When Al2 O3 (α (corundum), R-3c) is measured, the band gap is 9.0 eV (approximate value). HSE06@PBE gives Al2 O3 (space group R3m, #160) a calculated Eg (direct) of 5.955 eV.

GFN1-xTB (tight binding) predicts that N8 Si5 Zr1 (space group F4̄3m, #216) has a calculated Eg (direct) of 2.089 eV.

rVV10 gives ordered W₀.₂₅Mo₀.₇₅Te₂ (space group Imm2, #44) (+1.5% uniaxial strain along [001], other dimensions held) a calculated Eg (direct) of 0.836 eV.

In the lab, SnS2 (CdI2 type, P-3m1) shows a smallest direct gap of 2.88 eV (single crystal, forbidden direct transitions, optical absorption). DFT-PBE gives 4H-SnS₂ a calculated Eg (direct) of 1.454 eV.

DFT-PBEsol gives Al3 As3 In1 P1 (space group Pm, #6) a calculated Eg (direct) of 1.191 eV.

WC gives Pb8S6SeTe (space group R-3m) (-1% uniaxial strain along [0001]) a calculated Eg (direct) of 0.360 eV.

HSE06+D3(BJ) gives a two-dimensional (2D) nanosheet of Br1 Ge2 I1 P2 Sn2 a calculated Eg (direct) of 1.440 eV.

HSE06@PBE gives Na3 Se4 Ta1 (space group I4̄3m, #217) a calculated Eg (direct) of 2.578 eV.